| Formula | Space group | System | Method | Remark | Result |
|---|---|---|---|---|---|
| In2O3 in the amorphous phase | - | 72 In atoms, no defects, quench #3 | HSE06 on r2SCAN geometries | such values missed their lab check, which had only other elements; a learned potential made the glass | average magnitude of the ¹¹⁵In quadrupole coupling constant C_Q over all In atoms 208 MHz; average absolute ¹¹⁵In NQCC (C_Q) across the 3 sites bonded to 4 O atoms 246 MHz; average absolute ¹¹⁵In NQCC (C_Q) across the 33 sites bonded to 5 O atoms 207 MHz; average absolute ¹¹⁵In NQCC (C_Q) across the 36 sites bonded to 6 O atoms 206 MHz |
| clean Cu(111) surface | - | HfI4 adsorbed on a full inhibitor layer of 3-hexyne (bound by hexyne → C6H9* + ½ H2; 2.7 per nm²), lateral cell area: 1.48 nm² | transition-state theory on optB88-vdW//r2SCAN+rVV10 | not checked against measurements; the inhibitors move aside, over an unknown barrier; with estimated vibrations | molecular desorption activation energy from the local Arrhenius slope at 250 °C 1.23 eV; log10 k_des (k_des in s⁻¹) for desorption of the intact molecule at 150 °C 3.5; log10 k_des (k_des in s⁻¹) for desorption of the intact molecule at 250 °C 6.3; log10 k_des (k_des in s⁻¹) for desorption of the intact molecule at 350 °C 8.2 |
| hydroxylated wz-ZnO(0001) (5.6 μ-OH nm⁻²) | - | surface Zn atom (bonded to 5 O; 1.2 Å below the adsorbate-free surface's top heavy atom; one of 2 alike) beside reacted EtSH (split into C2H5S (on Zn) and H (on O)), 0.92 nm⁻² coverage | HSE06 ΔSCF on r2SCAN+rVV10 geometries | its lab check passed, but had no case like this; the slab has an unscreened polarization field; the slab's own field lowers the top's lines by roughly 0.2 eV against the substrate's; other products may be lower | Zn 2p3/2 relative binding energy (substrate line set to zero) 0.23 eV |
| gaseous Si(vinyl)⁻ | - | triplet, anion of: vinylsilicon | ωB97X-D3(BJ) | - | Si–C distance (center to ligand) 1.889 Å |
| the gas-phase dissociation BF2(NH2) → BF(NH2) + F | - | - | ωB97M-V//ωB97X-D3(BJ) | not checked against measurements | bond dissociation energy D_0 7.35 eV |
| Mo(110) slab with a p(2×1) array of O adatoms in threefold-coordinated hollows (½ monolayer) | - | Cl atom (bonded to Ti; one of 2 alike) of intact adsorbed TiCl4, 0.89 nm⁻² coverage | r2SCAN on r2SCAN+rVV10 geometries | partly dissociated, with a bond stretched by over 18%; at best metastable, as a reacted form is lower | Bader effective charge of chlorine in the ground state -0.51 e; Q_Bader of Cl (final state, incl. core-hole charge) 0.04 e; adsorbate's uptake of Bader electrons in response to core ionisation (overstates the charge transfer) 0.75 |
| β-Si3N4(0001) surface with OH and NH densities of 6.0 and 6.0 nm⁻², respectively | - | bis(ethylcyclopentadienyl)ruthenium adsorbed, lateral cell area: 1.50 nm² | optB88-vdW//r2SCAN+rVV10 | not checked against measurements; the slab has a lower form | molecular ΔE_ads (negative for binding) -1.06 eV |
| the gas-phase dissociative electron attachment e⁻ + AsO2I → AsO2 + I⁻ | - | - | ωB97M-V//ωB97X-D3(BJ) | not checked against measurements | Eth (thermochemical, 0 K) -1.52 eV |
| orthorhombic TiSi2 | #70 | carbon interstitial, lowest-energy site, C coordinated by 4 Si | DFT (r2SCAN) | - | energy quantum of the softest of the three localised carbon vibrations with the host held fixed 42 meV; C vibrational energy ħω (middle of three modes, frozen host lattice) 64 meV; energy of the highest of the three local vibrational modes of C in a frozen host lattice 69 meV |
| gas-phase dissociation nBu → nPr + CH2 | - | parent molecule: butyl radical | r2SCAN-D4//ωB97X-D3(BJ) | not checked against measurements | bond dissociation energy D_0 3.94 eV |
| amorphous HfO2 with 6.7×10¹⁴ OH/cm² | - | reaction Ti(NMe2)4 → Ti(NMe2)3* + NMe2* (Ti(NMe2)4 = tetrakis(dimethylamido)titanium), lateral cell area: 1.19 nm² | r2SCAN+rVV10 | one patch of a glass that a learned potential made | dTS(Ti–O) of the bond formed in the reaction 2.73 Å; dTS(N–Hf) of the bond formed in the reaction 2.19 Å; dTS(Ti–N) of the bond cleaved in the reaction 3.16 Å; lower bound on ν_imag of the transition state 47 cm-1 |
| (OH + H)/Si(100)-(2×1) (one pair per dimer, all OH on one side of the row) | - | I atom (bonded to Hf; one of 4 alike) of intact adsorbed HfI4, 0.85 nm⁻² coverage | r2SCAN ΔSCF on r2SCAN+rVV10 geometries | its lab check passed, but had no case like this | I 3d5/2 binding energy (referenced to the vacuum level of the adsorbate-free surface, calibrated to one measured line) 624.08 eV |
| sinoite (Si2N2O) | - | oxygen–silicon divacancy, charge -3, spin 1/2, about C1 symmetry, nucleus: N with 3 Si at 1.72 to 1.76 Å, 1.76 Å from the atom with the most spin | hybrid DFT (HSE06) | - | ¹⁴N principal hyperfine coupling constant (smallest in magnitude) 26.0 MHz; intermediate-magnitude principal value of the ¹⁴N hyperfine tensor 26.4 MHz; A(¹⁴N) principal value (largest in magnitude) 39.6 MHz; core spin-polarisation contribution to the ¹⁴N Fermi contact term -3.86 MHz |
| gaseous AlF3 | - | name: aluminium trifluoride | ωB97X-D3(BJ) | - | harmonic normal-mode frequency no. 1 of 6 counted from the lowest 243 cm-1; harmonic normal-mode frequency no. 2 of 6 counted from the lowest 246 cm-1; harmonic normal-mode frequency no. 3 of 6 counted from the lowest 297 cm-1; harmonic normal-mode frequency no. 4 of 6 counted from the lowest 694 cm-1; harmonic normal-mode frequency no. 5 of 6 counted from the lowest 954 cm-1; harmonic normal-mode frequency no. 6 of 6 counted from the lowest 956 cm-1 |
| a 6-atom W cluster on Ir(111) | - | unreacted with the surface | RPBE | the same calculation in r2SCAN+rVV10 missed its lab check; a larger cell may hold a lower, longer shape | energy of the heaped or upright form less the flat-lying form 0.55 eV |
| an isolated pair of neutral B and Xe atoms | - | lowest electronic state found, spin-unrestricted | scalar-relativistic ωB97M-V | unlike r2SCAN's | number of spin-up minus spin-down electrons with the atoms 1.1 Å apart 1; number of spin-up minus spin-down electrons with the atoms 1.2 Å apart 1; number of spin-up minus spin-down electrons with the atoms 1.3 Å apart 1; number of spin-up minus spin-down electrons with the atoms 1.4 Å apart 1; number of spin-up minus spin-down electrons with the atoms 1.5 Å apart 1; number of spin-up minus spin-down electrons with the atoms 1.6 Å apart 1 |
| 3C-SiC | #216 | phosphorus interstitial | DD-RSH-CAM | a lower state may be missing; this method missed its lab check | highest stable defect charge state 5 e |
| the gas-phase ion-pair formation e⁻ + SiCl3(OCH2CF3) → SiCl3⁻ + OCH2CF3⁺ (rearranged) + e⁻ | - | - | r2SCAN-D4//ωB97X-D3(BJ) | not checked against measurements | Eth (thermochemical, 0 K) 9.92 eV |
| amorphous SiO2 with 4.1×10¹⁴ OH/cm² | - | reaction O-H* + Si(nBu)(OH)3 → O-Si(nBu)(OH)2* + H2O (Si(nBu)(OH)3 = butyltrihydroxysilane), in-plane cell area 1.45 nm², pressure of the gas 10 Pa | transition-state theory on ωB97M-V//r2SCAN+rVV10 | r2SCAN+rVV10 missed its lab check on sticking probabilities; one patch of a glass that a learned potential made; the slab has a lower form; with estimated vibrations | log10 of the net turnover frequency in s⁻¹ at 150 °C, neglecting competing reactions -3.3; log10 of the net turnover frequency in s⁻¹ at 250 °C, neglecting competing reactions -3.4; log10 of the net turnover frequency in s⁻¹ at 350 °C, neglecting competing reactions -3.4; log10 of the net turnover frequency in s⁻¹ at 450 °C, neglecting competing reactions -3.5 |
| cubic Au | #225 | freestanding 0.73 nm thick membrane with (110) surface orientation, made, [001] transport, 5 ML slab, 300 K | DFT (r2SCAN) | not checked against measurements | G_ball/W (ΔEF = -0.2 eV) 6.74 G₀/nm; G_ball/W (ΔEF = -0.1 eV) 6.95 G₀/nm; G_ball/W (ΔEF = +0.1 eV) 7.28 G₀/nm; G_ball/W (ΔEF = +0.2 eV) 7.44 G₀/nm |
| two-atom system of uncharged F and Ca in free space | - | lowest-lying state found, classical elastic scattering, repulsive part of the interaction, Ca initially at rest, vs. F lab kinetic energy | scalar-relativistic r2SCAN | not checked against measurements | −(1/N)(dE/dx)_n at E = 147 eV 142 eV Å²; −(1/N)(dE/dx)_n at E = 442 eV 247 eV Å²; −(1/N)(dE/dx)_n at E = 1474 eV 390 eV Å²; −(1/N)(dE/dx)_n at E = 4422 eV 470 eV Å² |
| HfO2 with the monoclinic P21/c structure, Al acceptors on 12.5% of the cation sublattice, O-site vacancies (3.12%) providing charge compensation | - | Hf28Al4O62 SQS supercell, one configuration, matched to the polar phase's (111) plane at -2% biaxial strain, own lowest-energy orientation | r2SCAN+rVV10 | - | effective CN of Al 4.8; mean bond length at Al sites 1.863 Å; effective CN of Hf 6.3; mean bond length at Hf sites 2.102 Å; effective CN of O 3.1; mean bond length at O sites 2.067 Å |
| Mo on Hf's site in a stack of monoclinic HfO2(010) between Mo(110) electrodes with 5.6 more O per nm² | - | within the monoclinic HfO2 layer, d = 10.5 Å from the electrode's outermost plane, interface 2, 7 O neighbours, 9.4×10¹³ cm^-2 | DFT (r2SCAN) | one site in one model | defect charge state q at the Fermi level of the electrode 0.00 e; electron transfer to the electrode from the defect (QTAIM/Bader), number of electrons 0.00; net atomic charge of Mo from Bader analysis 2.32 e; Mo–O bond length, the shortest bond of the Mo atom 2.01 Å |
| gas-phase dissociation MgMeCl⁻ → MgMe + Cl⁻ | - | - | ωB97M-V//ωB97X-D3(BJ) | not checked against measurements | dissociation energy at 0 K 1.77 eV |